Simulation summary

revPBE run on Bi2Te3, isolated sheet finished: computed smallest direct gap = 1.323 eV
PBE0 run on KLaTi2O6 [P4/mmm, #123], shear strain of +3.6% between the [100] and [001] directions finished: computed smallest direct gap = 4.243 eV